Relaxed structures from a DFT study of these cases:
- bulk wurtzite Al0.67Sc0.33N; ordered alloy with zigzag chains of the rarer cation, stress-free
- bulk bcc Mo; stress-free
- bulk hcp Ru; stress-free
- a shorted capacitor of wurtzite Al0.67Sc0.33N (0001) on Mo(110) and under Ru(0001); 8 cation planes thick, ordered alloy with zigzag chains of the rarer cation, bcc Mo and hcp Ru strained to fit the film, abrupt single-domain model

They can include metastable forms, forms that only their symmetry keeps from distorting, and reference structures, such as a clean host or a free molecule. Many lattices were held, and may come from another functional. Learned potentials proposed many of the starting structures, and made any amorphous part.

A periodic stack of film and electrode (48 Al, 60 Mo, 72 N, 72 Ru and 24 Sc atoms), relaxed in r2SCAN+rVV10 with its third lattice vector free:
276
Lattice="5.6364 0 0 -2.8182 14.7152 0 -0.1414 4.2476 43.7857" pbc="T T T"
N 2.913 1.795 1.774
N 0.056 3.09 1.794
N 0.103 6.627 1.849
N 2.914 7.958 1.828
N 3.038 11.633 1.777
N 0.193 12.851 1.758
N 2.639 4.859 2.036
N -0.093 9.764 2.008
N 2.678 14.723 2.01
Sc -0.845 14.659 2.244
Sc 2.014 9.802 2.269
Al 4.67 1.662 2.446
Al 1.838 3.189 2.439
Sc 4.726 4.882 2.356
Al -0.928 8.091 2.417
Al -0.857 11.452 2.432
Al 1.94 13.018 2.416
Al 1.867 6.545 2.464
N 4.605 1.76 4.307
N 1.775 3.07 4.304
N 1.809 6.651 4.333
N -1.001 7.996 4.297
N -0.971 11.56 4.296
N 1.84 12.902 4.285
N 2.077 9.787 4.442
N -0.758 14.671 4.424
N -0.794 4.874 4.501
Sc 2.75 4.858 4.838
Sc -0.009 9.77 4.798
Sc 2.795 14.694 4.796
Al 2.83 1.632 4.906
Al 0.008 3.194 4.927
Al 0.025 6.554 4.918
Al 2.861 8.106 4.903
Al 2.88 11.457 4.899
Al 0.058 13.011 4.899
N 2.913 1.74 6.783
N 0.096 3.094 6.797
N 0.103 6.656 6.793
N 2.928 8.006 6.784
N 2.94 11.563 6.776
N 0.121 12.91 6.775
N 2.684 4.869 6.985
N -0.109 9.78 6.961
N 2.702 14.688 6.956
Sc 4.776 4.878 7.321
Sc 1.975 9.786 7.321
Sc -0.854 14.675 7.33
Al 4.697 1.643 7.393
Al 1.877 3.184 7.403
Al 1.884 6.561 7.394
Al -0.928 8.106 7.393
Al -0.917 11.461 7.383
Al 1.898 13.007 7.386
N 4.625 1.747 9.271
N 1.807 3.086 9.279
N 1.812 6.661 9.273
N -1.005 8.002 9.272
N -1 11.562 9.264
N 1.817 12.904 9.266
N -0.776 4.874 9.47
N 2.05 9.783 9.467
N -0.774 14.68 9.472
Sc 2.767 4.874 9.8
Sc -0.041 9.781 9.803
Sc 2.772 14.685 9.81
Al 2.851 1.648 9.893
Al 0.029 3.189 9.888
Al 0.035 6.559 9.887
Al 2.855 8.099 9.888
Al 2.861 11.464 9.885
Al 0.04 13 9.888
N 2.93 1.747 11.768
N 0.11 3.089 11.764
N 0.114 6.656 11.763
N 2.932 7.997 11.765
N 2.936 11.563 11.762
N 0.116 12.899 11.764
N 2.694 4.873 11.95
N -0.119 9.779 11.952
N 2.697 14.684 11.954
Sc 4.785 4.874 12.289
Sc 1.971 9.78 12.293
Sc -0.85 14.681 12.298
Al 4.708 1.649 12.381
Al 1.889 3.191 12.375
Al 1.891 6.555 12.377
Al -0.926 8.097 12.375
Al -0.925 11.459 12.379
Al 1.894 13.002 12.377
N 1.817 3.091 14.249
N 4.636 1.748 14.258
N 1.817 6.655 14.254
N -1 7.996 14.25
N -1 11.559 14.256
N 1.819 12.902 14.252
N 4.868 4.873 14.444
N 2.05 9.779 14.448
N -0.77 14.682 14.451
Sc 2.774 4.871 14.788
Sc -0.044 9.775 14.791
Sc 2.772 14.682 14.798
Al 2.857 1.653 14.871
Al 0.043 3.192 14.869
Al 0.04 6.556 14.87
Al 2.862 8.095 14.869
Al 2.858 11.463 14.872
Al 0.045 13 14.87
N 0.125 3.079 16.747
N 2.943 7.981 16.747
N 0.128 12.886 16.746
N 2.934 1.765 16.75
N 0.117 6.667 16.751
N 2.936 11.576 16.752
N 2.657 4.868 16.929
N -0.164 9.771 16.937
N 2.654 14.682 16.947
Sc 4.767 4.871 17.324
Sc 1.952 9.776 17.32
Sc -0.864 14.682 17.321
Al 1.899 3.191 17.402
Al 1.898 6.552 17.381
Al -0.922 8.092 17.403
Al -0.92 11.459 17.379
Al 1.898 13 17.407
Al 1.894 16.37 17.386
Ru 2.259 4.914 19.648
Ru -0.56 9.818 19.629
Ru 2.277 14.73 19.623
Ru 0.658 2.427 19.748
Ru 0.654 12.22 19.744
Ru 3.659 2.411 19.767
Ru 0.828 7.293 19.765
Ru 3.463 7.312 19.752
Ru -1.978 12.209 19.759
Ru 5.008 4.845 19.902
Ru 2.192 9.73 19.899
Ru -0.603 14.649 19.89
Ru 2.173 13.061 21.741
Ru 4.97 3.203 21.831
Ru 2.168 3.252 21.766
Ru 0.827 5.682 21.78
Ru 3.55 5.699 21.782
Ru -0.667 8.145 21.753
Ru 2.134 8.093 21.825
Ru 0.728 10.595 21.762
Ru 3.648 10.586 21.76
Ru -0.668 13.009 21.812
Ru -2.066 15.519 21.763
Ru 0.843 15.506 21.77
Ru -0.646 9.727 23.85
Ru 2.168 9.775 23.834
Ru 0.805 12.21 23.834
Ru 3.56 12.2 23.84
Ru -0.623 14.698 23.823
Ru 2.205 14.655 23.834
Ru 0.802 2.412 23.861
Ru 3.562 2.406 23.866
Ru 2.174 4.847 23.875
Ru 4.986 4.886 23.86
Ru 0.707 7.295 23.867
Ru 3.589 7.307 23.861
Ru 4.998 3.228 25.941
Ru 2.133 8.107 25.945
Ru 0.735 10.581 25.918
Ru 3.564 10.572 25.917
Ru -0.62 13.047 25.885
Ru 2.199 13.053 25.906
Ru -2.025 15.493 25.92
Ru 0.801 15.491 25.918
Ru 2.18 3.23 25.96
Ru 0.744 5.668 25.966
Ru 3.558 5.671 25.967
Ru -0.685 8.113 25.963
Ru 0.812 12.243 27.934
Ru 3.628 12.241 27.932
Ru 2.149 4.858 28.047
Ru 4.965 4.86 28.044
Ru 0.698 7.311 28.028
Ru 3.521 7.312 28.022
Ru -0.702 9.763 27.967
Ru 2.114 9.768 27.955
Ru -0.592 14.675 27.963
Ru 2.229 14.674 27.967
Ru -2.024 17.104 28.015
Ru 0.789 17.103 28.014
Ru 0.671 10.574 29.998
Ru 3.489 10.576 29.996
Ru -0.554 13.018 29.996
Ru 2.265 13.018 30
Ru 2.189 3.17 30.108
Ru 5.01 3.168 30.102
Ru 0.669 5.668 30.128
Ru 3.489 5.676 30.13
Ru -0.83 8.229 30.116
Ru 2.007 8.225 30.107
Ru -1.972 15.419 30.075
Ru 0.847 15.419 30.075
Mo -1.321 11.915 32.215
Mo 1.5 11.916 32.229
Mo -0.404 14.405 32.234
Mo 2.418 14.4 32.224
Mo 0.66 16.849 32.241
Mo -2.16 16.861 32.243
Mo 1.66 4.562 32.271
Mo 4.469 4.567 32.271
Mo -0.235 6.987 32.275
Mo 2.569 6.99 32.278
Mo 0.656 9.431 32.287
Mo 3.478 9.426 32.3
Mo 0.614 13.133 34.439
Mo -1.253 15.596 34.449
Mo 0.669 5.791 34.507
Mo 3.502 5.789 34.498
Mo 1.602 8.226 34.512
Mo 4.418 8.233 34.503
Mo -0.297 10.681 34.476
Mo 2.511 10.683 34.468
Mo 3.43 13.135 34.457
Mo 1.563 15.602 34.455
Mo -0.281 18.059 34.493
Mo 2.538 18.051 34.484
Mo 1.608 4.563 36.698
Mo 4.408 4.558 36.719
Mo -0.257 7.005 36.736
Mo 2.552 7.013 36.726
Mo 0.672 9.469 36.728
Mo 3.506 9.47 36.714
Mo -1.247 11.914 36.673
Mo 1.569 11.908 36.681
Mo -0.322 14.364 36.659
Mo 2.484 14.36 36.671
Mo -2.215 16.822 36.675
Mo 0.623 16.81 36.693
Mo 2.596 10.689 38.918
Mo 0.603 13.133 38.882
Mo 3.418 13.143 38.85
Mo -1.318 15.603 38.852
Mo -0.344 18.017 38.924
Mo 2.498 18.035 38.906
Mo 0.696 5.779 38.976
Mo 3.493 5.78 38.955
Mo 4.481 8.221 38.977
Mo 1.662 8.259 38.983
Mo -0.234 10.7 38.952
Mo 1.512 15.578 38.954
Mo 4.331 4.647 41.031
Mo -0.674 14.574 40.975
Mo 3.751 9.413 41.094
Mo 1.72 11.844 41.056
Mo 0.604 16.804 41.105
Mo 1.57 4.357 41.171
Mo -0.061 6.906 41.151
Mo 2.597 7.041 41.2
Mo 0.668 9.524 41.182
Mo -1.221 12.092 41.186
Mo -2.408 16.797 41.238
Mo 2.154 14.149 41.261
N -1.037 15.867 42.829
N 4.29 6.095 42.853
N 1.428 7.24 43.014
N 1.586 10.887 43.046
N 1.772 17.163 43
N -1.14 12.228 43.243
N -1.028 9.164 43.35
N 2.006 14.062 43.473
N -0.95 18.911 43.497
Sc 5.44 4.305 43.62
Sc 2.511 9.082 43.648
Sc -0.102 13.998 43.604
Al 2.586 5.879 43.706
Al -0.289 7.488 43.74
Al 2.71 12.323 43.731
Al 2.805 15.723 43.719
Al -0.048 17.288 43.691
Al -0.16 10.778 43.768

A periodic stack of film and electrode (48 Al, 60 Mo, 72 N, 72 Ru and 24 Sc atoms), relaxed in r2SCAN+rVV10 with its third lattice vector free:
276
Lattice="5.6364 0 0 -2.8182 14.7152 0 -0.8135 1.5837 43.8285" pbc="T T T"
N 2.945 1.798 1.829
N 0.097 3.096 1.838
N 0.128 6.704 1.825
N 2.917 8 1.837
N 2.945 11.607 1.827
N 0.096 12.906 1.839
N 2.688 4.899 2.043
N -0.13 9.803 2.044
N 2.688 14.708 2.046
Sc -0.847 4.905 2.31
Sc 1.97 9.808 2.31
Sc -0.848 14.714 2.311
Al 1.881 3.217 2.431
Al -0.937 8.12 2.431
Al 1.88 13.025 2.431
Al 4.703 1.671 2.454
Al 1.885 6.576 2.453
Al -0.934 11.479 2.453
N 4.625 1.771 4.328
N 1.805 3.108 4.311
N 1.805 6.675 4.328
N -1.014 8.011 4.313
N -1.013 11.578 4.328
N 1.804 12.916 4.312
N -0.773 4.894 4.491
N 2.045 9.799 4.494
N -0.771 14.705 4.495
Sc 2.775 4.89 4.802
Sc -0.044 9.794 4.803
Sc -2.863 14.7 4.8
Al 2.846 1.67 4.912
Al 0.03 3.217 4.91
Al 0.026 6.571 4.912
Al 2.847 8.12 4.91
Al 2.845 11.477 4.912
Al 0.029 13.024 4.908
N 2.92 1.775 6.792
N 0.104 3.116 6.793
N 0.097 6.673 6.794
N 2.917 8.02 6.793
N 2.92 11.58 6.794
N 0.103 12.923 6.79
N 2.688 4.894 6.981
N -0.129 9.797 6.987
N 2.688 14.705 6.978
Sc -0.864 4.892 7.298
Sc 1.958 9.801 7.296
Sc -0.859 14.706 7.284
Al 4.699 1.671 7.382
Al 1.88 3.217 7.389
Al 1.878 6.572 7.382
Al -0.941 8.117 7.385
Al -0.936 11.48 7.384
Al 1.881 13.026 7.383
N 4.622 1.772 9.266
N 1.803 3.115 9.275
N 1.796 6.673 9.265
N -1.021 8.015 9.268
N -1.012 11.585 9.27
N 1.805 12.927 9.264
N -0.79 4.891 9.474
N 2.035 9.802 9.475
N -0.778 14.708 9.452
Sc 2.758 4.896 9.784
Sc -0.059 9.797 9.767
Sc -2.864 14.708 9.764
Al 2.846 1.669 9.865
Al 0.023 3.21 9.87
Al 0.02 6.574 9.863
Al 2.837 8.113 9.861
Al 2.845 11.489 9.861
Al 0.029 13.032 9.86
N 0.093 6.675 11.742
N 2.911 8.009 11.742
N 2.924 11.596 11.742
N 0.11 12.938 11.743
N 2.924 1.766 11.75
N 0.101 3.107 11.753
N -2.937 14.711 11.934
N 2.677 4.898 11.972
N -0.136 9.795 11.951
Sc 1.968 9.805 12.222
Al 1.878 3.203 12.35
Sc -0.858 4.891 12.25
Al -0.952 8.107 12.341
Al -0.932 11.493 12.326
Al 1.888 13.04 12.345
Sc -0.86 14.709 12.272
Al 4.701 1.662 12.354
Al 1.86 6.585 12.356
N 4.629 1.755 14.238
N 1.805 3.095 14.228
N 1.763 6.697 14.241
N -1.043 7.999 14.222
N -0.999 11.597 14.198
N 1.818 12.945 14.228
N -0.782 4.885 14.426
N 2.054 9.809 14.394
N -0.779 14.713 14.473
Sc 2.748 4.902 14.687
Sc -0.049 9.792 14.655
Al 0.03 3.208 14.828
Al 2.827 8.123 14.823
Al 2.865 11.489 14.793
Al 0.037 13.018 14.83
Sc -2.864 14.707 14.794
Al 2.859 1.682 14.852
Al -0.01 6.573 14.85
N 2.966 1.811 16.748
N 0.113 3.097 16.705
N 2.885 8.016 16.729
N 2.97 11.589 16.663
N 0.135 12.891 16.705
N 2.604 4.91 16.809
N 0.026 6.688 16.757
N -0.118 9.782 16.786
N -2.933 14.699 17.01
Sc 1.955 9.834 17.19
Al 1.884 3.245 17.317
Sc -0.934 4.865 17.26
Al 1.819 6.56 17.291
Al -0.972 8.188 17.329
Al -0.889 11.419 17.3
Al 1.916 12.992 17.33
Sc -0.8 14.695 17.262
Al 4.743 1.678 17.374
Mo 2.589 14.667 19.585
Mo 1.786 4.898 19.748
Mo -0.112 7.246 19.846
Mo 3.525 2.412 19.872
Mo 0.711 2.508 19.858
Mo 2.699 7.42 19.851
Mo 0.666 9.848 19.862
Mo -2.053 9.863 19.945
Mo -1.105 4.854 20.043
Mo -1.185 12.319 19.958
Mo 1.646 12.254 19.957
Mo -0.221 14.693 20.038
Mo 4.518 1.228 22.048
Mo 0.785 6.129 22.039
Mo 3.556 6.139 22.05
Mo 1.681 8.582 22.03
Mo 1.633 1.208 22.05
Mo -0.162 3.668 22.058
Mo 2.606 3.661 22.053
Mo -1.112 8.581 22.055
Mo -0.197 11.033 22.098
Mo 2.609 11.015 22.085
Mo -2.109 13.492 22.101
Mo 0.765 13.503 22.098
Mo 0.75 2.446 24.308
Mo 3.569 2.446 24.283
Mo -1.139 4.898 24.288
Mo 1.684 4.898 24.284
Mo -0.196 7.348 24.281
Mo 2.617 7.356 24.284
Mo -2.08 9.804 24.3
Mo 0.736 9.802 24.302
Mo -1.134 12.262 24.313
Mo 1.686 12.256 24.327
Mo -3.004 14.713 24.32
Mo -0.182 14.716 24.315
Mo 1.71 1.23 26.536
Mo 4.526 1.226 26.541
Mo -0.181 3.673 26.511
Mo 2.633 3.677 26.516
Mo 0.737 6.133 26.503
Mo 3.562 6.126 26.499
Mo -1.165 8.572 26.511
Mo 1.66 8.567 26.511
Mo -0.215 11.022 26.526
Mo 2.601 11.031 26.522
Mo -2.063 13.483 26.542
Mo 0.746 13.481 26.543
Mo -1.153 4.929 28.706
Mo 1.676 4.929 28.698
Mo -0.25 7.367 28.744
Mo 2.563 7.376 28.744
Mo -2.152 9.79 28.728
Mo 0.659 9.797 28.732
Mo 0.803 2.453 28.761
Mo 3.615 2.456 28.752
Mo -1.132 12.225 28.764
Mo 1.69 12.22 28.763
Mo -2.902 14.679 28.758
Mo -0.078 14.678 28.768
Ru 0.425 6.126 30.885
Ru 3.239 6.127 30.881
Ru -1.12 8.736 30.878
Ru 1.706 8.727 30.878
Ru 0.214 11.204 30.894
Ru 3.037 11.199 30.903
Ru -1.261 13.662 30.94
Ru 1.56 13.666 30.939
Ru 0.159 1.341 31.007
Ru 2.988 1.342 31.014
Ru -1.065 3.774 30.991
Ru 1.752 3.781 30.988
Ru 0.303 4.596 33.031
Ru 3.116 4.598 33.033
Ru -1.105 7.052 32.959
Ru 1.71 7.051 32.964
Ru 0.242 9.514 32.966
Ru 3.072 9.51 32.965
Ru -1.198 11.975 33
Ru 1.618 11.973 32.99
Ru 0.19 14.399 33.049
Ru 1.609 2.117 33.059
Ru 4.43 2.124 33.069
Ru -2.636 14.403 33.051
Ru 0.275 6.254 35.037
Ru 3.087 6.255 35.037
Ru -1.148 8.676 35.04
Ru 1.662 8.699 35.041
Ru 0.207 1.318 35.102
Ru 3.032 1.317 35.102
Ru 1.682 3.772 35.074
Ru 4.494 3.802 35.083
Ru 0.22 11.138 35.052
Ru 3.041 11.136 35.053
Ru -1.199 13.596 35.093
Ru 1.628 13.568 35.087
Ru 0.303 4.623 37.143
Ru -1.158 7.023 37.137
Ru 1.656 7.06 37.147
Ru 0.222 9.513 37.141
Ru 3.104 9.508 37.122
Ru 1.625 11.922 37.147
Ru 1.62 2.127 37.166
Ru 4.442 2.162 37.178
Ru 3.048 4.624 37.16
Ru -1.193 11.96 37.157
Ru -2.616 14.417 37.177
Ru 0.266 14.413 37.161
Ru 1.676 3.715 39.236
Ru -1.099 3.865 39.185
Ru 0.235 6.231 39.225
Ru 3.017 6.248 39.23
Ru -1.149 8.613 39.212
Ru 1.71 8.753 39.164
Ru 0.178 11.141 39.228
Ru 3.032 11.122 39.219
Ru 1.658 13.508 39.232
Ru -1.122 13.654 39.181
Ru 0.208 16.031 39.239
Ru -2.642 16.051 39.247
Ru 4.315 2.358 41.175
Ru 0.484 4.638 41.232
Ru 3.126 4.552 41.192
Ru 1.518 7.259 41.172
Ru 0.299 9.435 41.181
Ru 3.293 9.526 41.222
Ru -1.322 12.156 41.176
Ru -2.528 14.341 41.198
Ru 0.465 14.431 41.235
Ru 1.528 1.941 41.293
Ru -1.27 6.856 41.281
Ru 1.529 11.742 41.288
N 3.778 3.368 43.08
N 0.964 8.273 43.073
N -1.859 13.175 43.078
N -1.864 9.582 43.243
N 0.954 4.68 43.25
N 0.952 14.488 43.25
N 1.255 1.581 43.491
N -1.56 6.486 43.487
N 1.256 11.389 43.489
Sc 1.976 6.455 43.681
Sc -0.843 11.357 43.679
Sc 1.973 16.264 43.681
Al 2.024 3.247 43.781
Al -0.812 4.797 43.785
Al -0.792 8.152 43.775
Al 2.009 9.701 43.782
Al 2.023 13.055 43.778
Al -0.814 14.606 43.785
